Calculated properties

| compound | space group | system | theory | remark | surface energy [J/m^2] |
|---|---|---|---|---|---|
| NiYZn$_{11}$ | C2/m, no. 12 | (110)-oriented surface, no spin | r²SCAN | - | 1.18 |
| Ag$_5$Al$_5$BeCdTe$_{12}$ | C2, no. 5 | (10$\bar{1}$)-oriented surface | r²SCAN | - | 0.35 |
| Co$_2$Ge$_3$Ni | Cmmm, no. 65 | (221)-oriented surface | r²SCAN | - | 1.47 |
| CuLi$_2$PSe$_4$ | I$\bar{4}$, no. 82 | (112)-oriented surface | r²SCAN | - | 0.36 |
| CaLaO$_2$ | R$\bar{3}$m, no. 166 | (10$\bar{1}$7)-oriented surface | r²SCAN | - | 0.81 |
| Cu2CdGeO4 | C2/c | (22-3) surface | r²SCAN | - | 0.82 |
| Al$_3$O$_6$V | R3, no. 146 | (01$\bar{1}$5)-oriented surface | r²SCAN | may be polar | 1.97 |
| O$_{25}$Sr$_{10}$V$_6$ | P$\bar{6}$, no. 174 | (11$\bar{2}$1)-oriented surface | r²SCAN+rVV10 | - | 0.91 |